Calculated properties

amorphous In-Ga-O with In:Ga = 2:1, O atom (bonded to 1 In and 3 Ga; 2.74 Å from the defect) at an O vacancy holding one H (charge +1; as H on metal; the missing O was bonded to 1 In and 2 Ga; nearest metals Ga at 1.9 Å, Ga at 2.5 Å, In at 2.6 Å, In at 2.9 Å and Ga at 3.6 Å) / r2SCAN meta-GGA (remark: not checked against measurements; a learned potential made the glass; without the cell's charged background, about 0.2 eV higher per unit of positive charge; with the core hole its sign may differ) / initial-state O 1s binding-energy shift (relative to its element's mean in the defect-free film): 0.82 eV / initial-state O 1s binding-energy shift (relative to the same atom without the defect): 0.09 eV
amorphous InGaZnO_x (In/Ga/Zn molar ratio 2/3/1), O atom (bonded to 1 In, 1 Ga and 1 Zn; 2.92 Å from the defect) at an O vacancy holding one H (charge -1; as H on metal; the missing O was bonded to 1 In, 1 Ga and 2 Zn; nearest metals Zn at 1.8 Å, Zn at 1.9 Å, Ga at 2.1 Å, In at 2.4 Å and In at 3.4 Å) / r2SCAN meta-GGA (remark: not checked against measurements; a learned potential made the glass; metals trap two of the electrons, and in HSE06 such forms are almost never as stable as charge +1; without the cell's charged background, about 0.2 eV higher per unit of positive charge; with the core hole its sign may differ) / initial-state O 1s binding-energy shift (relative to its element's mean in the defect-free film): -0.07 eV / initial-state O 1s binding-energy shift (relative to the same atom without the defect): -0.03 eV
amorphous In-Ga-Zn oxide (In:Ga:Zn = 1:3:6), O atom (bonded to 2 Ga and 1 Zn; 3.13 Å from the defect) at an O vacancy holding one H (charge -1; as H on metal; the missing O was bonded to 2 Ga and 2 Zn; nearest metals Zn at 1.8 Å, Zn at 2.2 Å, Ga at 2.7 Å, Ga at 3.1 Å and Ga at 3.4 Å) / r2SCAN meta-GGA (remark: not checked against measurements; a learned potential made the glass; it may ionize in a larger cell; metals trap two of the electrons, and in HSE06 such forms are almost never as stable as charge +1; without the cell's charged background, about 0.2 eV higher per unit of positive charge; with the core hole its sign may differ) / initial-state O 1s binding-energy shift (relative to its element's mean in the defect-free film): -0.01 eV / initial-state O 1s binding-energy shift (relative to the same atom without the defect): -0.45 eV
amorphous In-Ga-Zn oxide (In:Ga:Zn = 1:4:1), O atom (bonded to 3 Ga; 2.59 Å from the defect) at an O vacancy holding one H (charge -1; as H on metal; the missing O was bonded to 1 In and 3 Ga; nearest metals Ga at 1.8 Å, Ga at 2.0 Å, In at 2.5 Å, Ga at 2.5 Å and Ga at 3.1 Å) / r2SCAN meta-GGA (remark: not checked against measurements; a learned potential made the glass; metals trap two of the electrons, and in HSE06 such forms are almost never as stable as charge +1; without the cell's charged background, about 0.2 eV higher per unit of positive charge; with the core hole its sign may differ) / initial-state O 1s binding-energy shift (relative to its element's mean in the defect-free film): 0.15 eV / initial-state O 1s binding-energy shift (relative to the same atom without the defect): 0.16 eV
amorphous In-Ga-O with In:Ga = 1:2, O atom (bonded to 1 In and 2 Ga; 2.70 Å from the defect) at an O vacancy holding one H (charge +1; as H on metal; the missing O was bonded to 3 Ga; nearest metals Ga at 1.9 Å, Ga at 1.9 Å, Ga at 2.6 Å, In at 3.2 Å and Ga at 3.3 Å) / r2SCAN meta-GGA (remark: not checked against measurements; a learned potential made the glass; without the cell's charged background, about 0.2 eV higher per unit of positive charge; with the core hole its sign may differ) / initial-state O 1s binding-energy shift (relative to its element's mean in the defect-free film): -0.49 eV / initial-state O 1s binding-energy shift (relative to the same atom without the defect): -0.10 eV
amorphous In-Zn-O with In:Zn = 1:5, O atom (bonded to 2 In and 2 Zn; 2.97 Å from the defect) at an O vacancy holding two H (charge +2; as one H on metal and a hydroxyl; the missing O was bonded to 4 Zn; nearest metals Zn at 1.7 Å, Zn at 2.0 Å, Zn at 2.2 Å, Zn at 2.6 Å and In at 3.1 Å) / r2SCAN meta-GGA (remark: not checked against measurements; a learned potential made the glass; includes a lasting rearrangement of the glass; without the cell's charged background, about 0.2 eV higher per unit of positive charge; with the core hole its sign may differ) / initial-state O 1s binding-energy shift (relative to its element's mean in the defect-free film): -0.09 eV / initial-state O 1s binding-energy shift (relative to the same atom without the defect): -0.05 eV
amorphous InGaZnO_x (In/Ga/Zn molar ratio 3/2/1), O atom (bonded to 2 In, 1 Ga and 1 Zn; 3.51 Å from the defect) at an O vacancy (charge 0; the missing O was bonded to 1 In, 1 Ga and 1 Zn; nearest metals Zn at 1.5 Å, Ga at 1.7 Å, In at 2.5 Å, In at 3.1 Å and Ga at 3.4 Å) / r2SCAN meta-GGA (remark: not checked against measurements; a learned potential made the glass; with the core hole its sign may differ) / initial-state O 1s binding-energy shift (relative to its element's mean in the defect-free film): 0.51 eV / initial-state O 1s binding-energy shift (relative to the same atom without the defect): -0.02 eV
amorphous phase of InGaZnO4 (3 K/ps quench), O atom (bonded to 1 In and 2 Ga; 3.44 Å from the defect) at an O vacancy (charge +2; the missing O was bonded to 1 In and 1 Ga; nearest metals In at 2.3 Å, Zn at 2.9 Å, Ga at 3.1 Å, In at 3.2 Å and In at 3.3 Å) / r2SCAN meta-GGA (remark: not checked against measurements; a learned potential made the glass; includes a lasting rearrangement of the glass; without the cell's charged background, about 0.2 eV higher per unit of positive charge; with the core hole its sign may differ) / initial-state O 1s binding-energy shift (relative to its element's mean in the defect-free film): 0.25 eV / initial-state O 1s binding-energy shift (relative to the same atom without the defect): 0.04 eV
amorphous Ga-Zn-O with Ga:Zn = 5:1, O atom (bonded to 3 Ga; 3.02 Å from the defect) at an O vacancy (charge +2; the missing O was bonded to 4 Ga; nearest metals Ga at 2.0 Å, Ga at 2.1 Å, Ga at 2.3 Å, Ga at 2.4 Å and Ga at 3.6 Å) / r2SCAN meta-GGA (remark: not checked against measurements; a learned potential made the glass; without the cell's charged background, about 0.2 eV higher per unit of positive charge; with the core hole its sign may differ) / initial-state O 1s binding-energy shift (relative to its element's mean in the defect-free film): 0.75 eV / initial-state O 1s binding-energy shift (relative to the same atom without the defect): 0.27 eV
amorphous In-Ga-O with In:Ga = 1:5, O atom (neighbours Ga at 1.87 Å (which has 4 O), Ga at 1.97 Å (4 O), In at 2.27 Å (5 O), In at 2.47 Å (6 O); 1.48 Å from the defect) at an O vacancy (charge +2; the missing O was bonded to 3 Ga; nearest metals Ga at 1.6 Å, Ga at 2.0 Å, Ga at 2.1 Å, In at 2.9 Å and Ga at 3.6 Å) / r2SCAN meta-GGA (remark: not checked against measurements; a learned potential made the glass; without the cell's charged background, about 0.2 eV higher per unit of positive charge; with the core hole its sign may differ) / initial-state O 1s binding-energy shift (relative to its element's mean in the defect-free film): 1.01 eV / initial-state O 1s binding-energy shift (relative to the same atom without the defect): 1.53 eV
amorphous In-Ga oxide (In:Ga = 3:1), O atom (bonded to 3 In and 1 Ga; 3.52 Å from the defect) at an O vacancy holding one H (charge +1; as H on metal; the missing O was bonded to 3 In and 1 Ga; nearest metals Ga at 2.0 Å, In at 2.1 Å, In at 2.2 Å, In at 2.4 Å and In at 3.6 Å) / r2SCAN meta-GGA (remark: not checked against measurements; a learned potential made the glass; without the cell's charged background, about 0.2 eV higher per unit of positive charge; with the core hole its sign may differ) / initial-state O 1s binding-energy shift (relative to its element's mean in the defect-free film): 0.23 eV / initial-state O 1s binding-energy shift (relative to the same atom without the defect): 0.08 eV
amorphous InGaZnO_x (In/Ga/Zn molar ratio 1/1/4), O atom (bonded to 1 In, 1 Ga and 1 Zn; to 1 In, 2 Ga and 1 Zn without the defect; 2.76 Å from the defect) at an O vacancy (charge +2; the missing O was bonded to 1 In and 2 Zn; nearest metals Zn at 1.9 Å, Zn at 2.2 Å, Zn at 2.6 Å, In at 3.0 Å and In at 3.4 Å) / r2SCAN meta-GGA (remark: not checked against measurements; a learned potential made the glass; without the cell's charged background, about 0.2 eV higher per unit of positive charge; with the core hole its sign may differ) / initial-state O 1s binding-energy shift (relative to its element's mean in the defect-free film): -0.09 eV / initial-state O 1s binding-energy shift (relative to the same atom without the defect): -0.35 eV